Within DFT-LDA, NiAgBi2 (P-3m1) is found to have a bulk elastic modulus of 93 GPa.
Within PET-OMat-S+D3(BJ) (machine-learned potential), Ga4Al4TeSe3S4 (P3m1) is found to have a bulk elastic modulus of 30 GPa.
Within GGA-PBEsol, monoclinic ordered In0.1Ga0.1Al0.8As0.4Sb0.6 (Pm, monoclinic) is found to have a bulk elastic modulus of 57 GPa.
rhombohedral ordered K2.5Li0.5Sb (R-3m, rhombohedral) was studied in GGA-PBEsol, where its bulk elastic modulus equals 14 GPa.
tetragonal WCo2Ni (I-4m2, tetragonal) was studied in SevenNet-0 (machine-learned potential), where its bulk elastic modulus equals 252 GPa.
Within PET-MAD-S 1.6 (machine-learned potential), tetragonal La2Sc2Bi2P (I4/mmm, tetragonal) is found to have a bulk elastic modulus of 59 GPa.
orthorhombic ordered TiTa0.5Nb0.5O4 (Immm, orthorhombic) was studied in GGA-PBEsol (remark: doubtful), where its bulk elastic modulus equals 229 GPa.
Within MACE-MPA-0 (machine-learned potential), orthorhombic WCoRh7 (Fmm2, orthorhombic) is found to have a bulk elastic modulus of 269 GPa.
Within HSE, Ru4Pt (P63/mmc) is found to have a bulk elastic modulus of 338 GPa.
tetragonal Zr2AuZn (P4/mmm, tetragonal) was studied in GGA-PBEsol, where its bulk elastic modulus equals 124 GPa.
tetragonal Tl4InBr5 (I4/m, tetragonal) was studied in PET-MAD-S 1.6 (machine-learned potential), where its bulk elastic modulus equals 19 GPa.
Within r²SCAN, orthorhombic CdIn2SnAs2P2 (Fmm2, orthorhombic) is found to have a bulk elastic modulus of 61 GPa.
orthorhombic CuInAl (Ima2, orthorhombic) was studied in PET-OMat-S (machine-learned potential), where its bulk elastic modulus equals 74 GPa.
Within PET-MAD-S 1.6 (machine-learned potential), CsCuF3 (I4/mcm) is found to have a bulk elastic modulus of 40 GPa.
monoclinic Sr3In2As4 (C2/m, monoclinic) was studied in SevenNet-l3i5 (machine-learned potential), where its bulk elastic modulus equals 31 GPa.
triclinic CuV2F12 (P-1, triclinic) was studied in rVV10, where its bulk elastic modulus equals 22 GPa.
Within MACE-MPA-0 (machine-learned potential), tetragonal YTi2Ru3 (P4/mmm, tetragonal) is found to have a bulk elastic modulus of 164 GPa.
Ti3Ir2NiGa3 (P-62m) was studied in GGA-PBEsol, where its bulk elastic modulus equals 190 GPa.
Within rVV10, Pb2CdO2I2 (C2/m) is found to have a bulk elastic modulus of 34 GPa.
orthorhombic Ta3W2Mo (Cmmm, orthorhombic) was studied in EAM (force field), where its bulk elastic modulus equals 233 GPa.
Within MACE-MPA-0+D3(BJ) (machine-learned potential), AlIn3O4 (Amm2) is found to have a bulk elastic modulus of 89 GPa.
Within GGA-PBEsol, hexagonal CaIr2Al9 (P6/mmm, hexagonal) is found to have a bulk elastic modulus of 88 GPa.
orthorhombic CoRuNi2Si2 (Pmn21, orthorhombic) was studied in MACE-MPA-0 (machine-learned potential), where its bulk elastic modulus equals 214 GPa.
Within HSE, monoclinic ordered Li3AcAs1.5P0.5 (Cm, monoclinic) is found to have a bulk elastic modulus of 53 GPa.